{"compound": "trigonal AlCNSi", "space_group": "P3m1, #156", "method": "diffusion Monte Carlo on cohesion (with LDA's fixed nodes, against r2SCAN)", "DMC correction to the cohesive energy [eV atom⁻¹]": 0.01}
{"compound": "rhombohedral B2CS2Si", "space_group": "R3m, #160", "method": "diffusion Monte Carlo on cohesion (with LDA's fixed nodes, against r2SCAN+rVV10)", "DMC correction to the cohesive energy [eV atom⁻¹]": -0.12}